Crystal; Space group; System; Functional; Remark; Result
LaRhSi₂ (lanthanum rhodium silicide); Cmcm; +1% strain applied along the [010] axis; GGA-PBEsol; -; V/N 18.9 Å^3/atom
CuGa₂Te₄ (copper gallium telluride); I-42m; Fmm2 symmetry before geometry optimization; r²SCAN; -; "DOS near E_F (about ±0.2 eV) 0.479 states/eV per atom; shear modulus (VRH average) 17.24 GPa; Hill Young's modulus E_H 44.50 GPa; C11 51.40 GPa; C12 31.98 GPa; C13 25.19 GPa"
Hf5Ga4; P63/mcm; -; r²SCAN; -; bulk elastic modulus 124 GPa
FrKGaAgCl₆; F-43m; -; HSE; -; "lowest photon energy hν with α ≥ 10 μm⁻¹ 4.668 eV; optical reflectivity at a wavelength of 589 nm 8.710 %; optical constant n at 589 nm 1.837; 589 nm extinction coefficient 0.000; optical constant n at 193 nm 2.075; 193 nm extinction coefficient 0.387"
intermetallic Zr₄TiMg₅; P4/mmm; -; HSE12; -; DOS near E_F (about ±0.2 eV) 0.315 states/eV per atom
Mg2Cd5STe6; Cm; +2% uniaxial strain along [010]; M06; -; theoretical E_g 2.17 eV
SrGeBr6; Fm-3m; -; SCAN; -; effective mass of electrons 0.35 m₀
intermetallic PuIn₂; Cmmm; ε_biax = +0.75% in the (100) plane; PBEsol+SOC; not the ground state; magnetic moment 0.00 Bohr magnetons per atom
intermetallic Ti₆PdSn; P3; -; optB86b-vdW; -; theoretical E_g 0.00 eV
Al₇Sb₅As₂; R3m; -; DFT-LDA; doubtful: it includes the strain energy of another functional's geometry; ΔE_f -0.23 eV atom⁻¹
Mg₂ZnBN₃; P6₃/mmc; -; PET-OMAD-S (machine-learned potential); -; "C44 22.60 GPa; Poisson's ratio ν_H in the Hill approximation 0.346; isotropic aggregate V_P 7.138 km/s; transverse sound velocity v_t of the polycrystalline aggregate 3.467 km/s; elastic Debye temperature θ_D 505.8 K"
TaW2Se4Te2; P3m1; -; mBEEF; doubtful: it includes the strain energy of another functional's geometry; ΔE_f -0.36 eV atom⁻¹
RuPt4NiSi4; Amm2; +1% uniaxial strain along [100]; GGA-PBEsol; -; V/N 14.1 Å^3/atom
LaPb; Pm-3m; -; r²SCAN; -; ΔE_f -0.67 eV atom⁻¹
Sb₂AsTe; C2/m; +4.5% shear deformation between [010] and [100]; GGA-PBEsol; -; "DOS near E_F (about ±0.4 eV) 0.545 states/eV per atom; total energy per atom referenced to zero strain 3.957 meV/atom; shear stress τ 0.954 GPa"
FeSCl; C2/m; -; MVS; -; magnetic moment 1.21 Bohr magnetons per atom